First-principles data

Within r²SCAN with spin–orbit coupling, Rb8I4Br3Cl [R-3m] is found to have a valence-band spin splitting of 0.00 meV, a linear spin-splitting coefficient for holes of 0.00 eV Å, a spin splitting of the conduction band of 0.00 meV and a SOC-induced spin-splitting parameter α (conduction band) of 0.00 eV Å.
Within r²SCAN+U, CaW2O2(PO4)2 [Fddd] is found to have a linear pressure coefficient of Eg of 13.3 meV/GPa, a theoretical bandgap volume deformation potential αV of -1.76 eV, a theoretical volume deformation potential of the minimum direct band gap of -2.02 eV, a logarithmic derivative of the magnetic moment with respect to volume of 0.36 and a bulk modulus (K) of 132 GPa.
Within r2SCAN, Mg3Pt4Ga4 [Immm] is found to have an average volume per atom of 17 Å³/atom.
Within r2SCAN, YVMnGe2 [I-4m2] is found to have a magnitude of e²qQ/h at the Ge site of 40.8 MHz and a highest zero-field quadrupole resonance frequency of the Ge nuclei of 6.58 MHz.
CsKTl2Te2 [P-3m1] was studied in r²SCAN+rVV10, where its nearest-neighbour Tl–Te distance equals 3.28 angstrom, its nearest-neighbour K–Tl distance equals 3.70 angstrom and its nearest-neighbour Cs–K distance equals 3.95 angstrom.
Ag3Te2 [Ibam] was studied in r2SCAN, where its CIELAB lightness L* equals 61, its a* (CIELAB colour) equals -5, its b* (CIELAB color) equals -13 and its metric chroma C*ab equals 13.
Within r2SCAN, Cs2BaV2O7 [R-3m] is found to have a convex hull distance ΔE_hull of 45 meV/atom, a cohesion energy of 5.42 eV per atom and a D_calc of 3.60 g/cm3.
Within r²SCAN shifted to the HSE06 gap, Tl6UO6 [R-3] is found to have a theoretical absorption onset energy minus bandgap of 0.03 eV, an energy at which direct absorption first reaches 10 per micrometre of 3.53 eV, an α_dir(589 nm) of 0.00 per μm and an ideal solar cell efficiency η (thickness L = 0.5 μm, direct absorption) of 7.1 %.
Within r²SCAN+rVV10, C2H10MgN8O4 [P2_1/c] is found to have an average net Bader charge per Mg atom of 1.77 e, an average net Bader charge per C atom of 1.06 e, an average net Bader charge per O atom of -1.32 e, an average net Bader charge per N atom of -0.50 e and an average net Bader charge per H atom of 0.53 e.
Within r²SCAN+U+rVV10, In2TiF8 [C2/m] is found to have an electron DOS mass mde of 0.88 mₑ, a Nc at room temperature of 2.1e+19 cm⁻³, a ΔE to next CB of 0.59 eV, a hole eff. mass of 1.6 mₑ, a hole density-of-states effective mass of 4.5 mₑ and an effective density of states for holes at room temperature of 2.4e+20 cm⁻³.
Mn4CrF10 [R-3m] was studied in r²SCAN+U shifted to the HSE06 gap, where its n(0) equals 1.55, its optical permittivity ε_opt equals 2.40, its n at 589 nm equals 1.56, its Δn(λ → ∞) equals 0.019, its double refraction for 589 nm light equals 0.020 and its Abbe number equals 66.
Tl2CuCl3F [Cmmm] was studied in r²SCAN shifted to the HSE06 gap, where its refractive index na at 589 nm equals 1.98, its real part of the refractive index for E ∥ b at 589 nm equals 2.19 and its refractive index n in the crystallographic c direction at λ = 589 nm equals 2.17.